Q: What does r2SCAN give for BaSrMgWO₆ in #216?
A: The energy of formation is -3.02 eV per atom.

Q: What does r2SCAN give for Cs3AuSn4 in Pmmn?
A: The bulk modulus is 15 GPa.